PBEsol gives Mn substituting for Ti (5-fold site) in Ti2Ge (space group P4/nmm) (1 in 16) an energy of substitution of 1.71 eV.

optB88-vdW predicts that Ru substituting for Ta (site 1 of 3) in TaSe2 (space group P-6m2) (1 in 16) (remark: doubtful: it includes the strain energy of another functional's geometry) has an energy of substitution of 0.87 eV.

r2SCAN gives Ni substituting for Co in hexagonal MnCoGe (space group P63/mmc) (1 in 12) an energy of substitution of -0.38 eV.

r2SCAN+SOC predicts that Pb substituting for Sn in Ag6SnSb (space group P4/mmm) (1 in 4) has an energy of substitution of 0.23 eV.